Simulation summary

According to r2SCAN+rVV10, Ir₃Ge₂Te (space group P2₁/c) has a density of 13.88 g/cc, a signed distance to the hull of all other phases (positive above) of 97 meV atom⁻¹, a cohesive energy of 5.77 eV per atom and a DOS at the Fermi level of 0.27 per eV per atom.

According to DFT-r2SCAN, Mg₆B₂N (space group P3̄m1) has a density of 2.14 g/cc, a signed distance to the hull of all other phases (positive above) of 71 meV atom⁻¹, a cohesive energy of 3.31 eV per atom and a DOS at the Fermi level of 0.25 per eV per atom.

Experiment gives TiO2 (rutile, P42/mnm) a density of 4260 kg/m³, or 4.26 g/cm³ (298 K) and a cohesive energy of 6.6 eV per atom. According to DFT-r2SCAN, titanium dioxide (space group P2/m) has a density of 3.46 g/cc, a signed distance to the hull of all other phases (positive above) of 66 meV atom⁻¹ and a cohesive energy of 6.72 eV per atom.

At the DFT-r2SCAN level, Lu2IBr5 (space group P4322) shows a density of 3.77 g/cc, a signed distance to the hull of all other phases (positive above) of 22 meV atom⁻¹ and a cohesive energy of 4.05 eV per atom.

At the DFT-r2SCAN level, V₉ON₈ (space group P6̄m2) shows a density of 6.36 g/cc, a signed distance to the hull of all other phases (positive above) of 18 meV atom⁻¹, a cohesive energy of 6.06 eV per atom and a DOS at the Fermi level of 0.15 per eV per atom.

According to DFT-r2SCAN, LiScPt (space group F-43m) has a density of 6.96 g/cc, a signed distance to the hull of all other phases (positive above) of 191 meV atom⁻¹, a cohesive energy of 4.47 eV per atom and a DOS at the Fermi level of 0.32 per eV per atom.

According to DFT-r2SCAN, In₃TlS₃ (space group Pnnm) has a density of 5.78 g/cc, a signed distance to the hull of all other phases (positive above) of -22 meV atom⁻¹ and a cohesive energy of 3.23 eV per atom.

At the r2SCAN+rVV10 level, LiGa6Si (space group Cmce) shows a density of 4.66 g/cc, a signed distance to the hull of all other phases (positive above) of 23 meV atom⁻¹ and a cohesive energy of 3.18 eV per atom.

At the r2SCAN+rVV10 level, SnBi₃Sr₂Ba₂O₁₂ (space group R3̄) shows a density of 7.50 g/cc, a cohesive energy of 4.84 eV per atom and a DOS at the Fermi level of 0.169 per eV per atom.

According to DFT-r2SCAN, MgZnBr4 (space group P21/c) has a density of 3.96 g/cc, a signed distance to the hull of all other phases (positive above) of 38 meV atom⁻¹ and a cohesive energy of 2.76 eV per atom.

According to DFT-r2SCAN, AlC2P (space group Pmc21) has a density of 3.24 g/cc, a signed distance to the hull of all other phases (positive above) of 284 meV atom⁻¹ and a cohesive energy of 5.64 eV per atom.

At the DFT-r2SCAN level, Sc₂MgO₄ (space group Fd3̄m) shows a density of 3.54 g/cc, a signed distance to the hull of all other phases (positive above) of 45 meV atom⁻¹ and a cohesive energy of 6.58 eV per atom.